{"compound": "an O vacancy with added 2 H near the interface of SiO2 on the polar faces of 4H-SiC (model 3)", "system": "0.8 Å into the amorphous SiO2 from interface 1, the Si face, (0001), of 4H-SiC against SiO2", "method": "HISS", "remark": "one site in one model; the carrier is trapped on other atoms nearby; not checked against measurements", "−ΔE for the capture of 2 free H atoms, with q = -1 before and after capture [eV]": 5.12}
{"compound": "Ga vacancy with 2 extra H atoms near the Al2O3/GaN(0001) interface", "system": "3.4 Å into the GaN from interface 1, the Ga face, (0001), of GaN against Al2O3", "method": "HSE", "remark": "one site in one model; the defect moves or rebonds away from this site; includes a wider rearrangement of the stack; an unsure charge correction; not checked against measurements", "energy released on binding 2 free H atoms, EF = E_VBM of GaN [eV]": 8.07}